First-principles data

According to r2SCAN+rVV10, the etch step (*N)2Si(OH)2 + HF(g) → (*N)SiF(OH)2 + *NH (HF breaking the Si-N back bond; once the site has reacted with 1 H2O; the site also has a dative bond to *NH2) on β-Si3N4(0001) (NH2: 6.0 nm⁻², NH: 6.0 nm⁻²) (1.50 nm² surface cell) (remark: charges from the smooth valence density) has an overall Bader (AIM) charge on the atoms of gas-phase origin at the TS geometry of -0.19 e.
At the r2SCAN+rVV10 level, the etch step CH3Cl(g) → CH3 (on 1 As) + Cl (on 1 In) (CH3Cl breaking its C-Cl bond) on bare (110) surface of In0.5Ga0.5As (1.46 nm² surface cell) (remark: the alloy is an ordered stand-in; charges from the smooth valence density) shows an overall Bader (AIM) charge on the atoms of gas-phase origin at the TS geometry of -0.21 e and a Bader charge summed over all atoms from the incoming gas in the adsorbed-product configuration of -0.79 e.
At the r2SCAN+rVV10 level, the etch step (*O)2SiF2 + ClF3(g) → (*O)SiF3 + *OClF2 (ClF3 breaking the Si-O back bond) on a-SiO2 with a surface fluorine concentration of 4.1 at./nm² (cleavage of the 1.61 Å bond of the Si initially coordinated by F at 1.56 and 1.58 Å and O at 1.60 and 1.61 Å, cell area 1.45 nm²) (remark: one patch of a glass that a learned potential made; one site of one small amorphous model; the surface is metastable, as it has a lower form; charges from the smooth valence density) shows an overall Bader (AIM) charge on the atoms of gas-phase origin at the TS geometry of -0.18 e and a Bader charge summed over all atoms from the incoming gas in the adsorbed-product configuration of -0.45 e.
According to r2SCAN+rVV10, the reaction SiH3CH3(g) → SiH2CH3* + H* (dissociative adsorption; SiH2CH3 goes to the C atom and H to the Si atom) at two bonded surface atoms (bare Si and bare C) on otherwise hydrogen-terminated 4H-SiC(11-20) surface (1.07 nm² supercell) (remark: charges from the smooth valence density) has a Bader charge summed over the atoms from the gas phase, transition state of -0.06 e and a Σq_Bader over the gas-derived atoms, products adsorbed of 0.02 e.
According to r2SCAN+rVV10, the etch step CCl4(g) → CCl3 (on 2 Mg) + Cl (on 2 Mg), where the CCl3 is held only through its Cl, with no bond from its C to the surface (CCl4 breaking its C-Cl bond) on bare (100) surface of MgO (1.41 nm² surface cell) (remark: the saddle may be that of another motion; charges from the smooth valence density) has an overall Bader (AIM) charge on the atoms of gas-phase origin at the TS geometry of -0.53 e.
At the r2SCAN+rVV10 level, the etch step ClF3(g) → ClF (on 1 As) + 2 F (each on 1 Ga) (ClF3 breaking its Cl-F bond) on bare (110) surface of GaAs (1.35 nm² surface cell) (remark: a lower product lies off this path; charges from the smooth valence density) shows a Bader charge summed over all atoms from the incoming gas in the adsorbed-product configuration of -1.39 e.
According to r2SCAN+rVV10, the etch step PF3(g) → F (on 1 Ga) + PF2 (on 1 Ga and 1 N), with the surface's Ga-N formed, and Ga-N parted (PF3 breaking its P-F bond) on bare GaN(10-10) (0.99 nm² cell) (remark: the saddle covers only a later part of the step; charges from the smooth valence density) has an overall Bader (AIM) charge on the atoms of gas-phase origin at the TS geometry of 0.48 e.